[M06-SX] MgHg3S4 (space group R3m), +2.4% biaxial strain parallel to (0001): calculated bandgap = 1.03 eV